Simulation summary

PBEsol gives Zr4Ir7Co in #12 an avg. NN distance at the Zr site (16 neighbors) of 3.054 Å.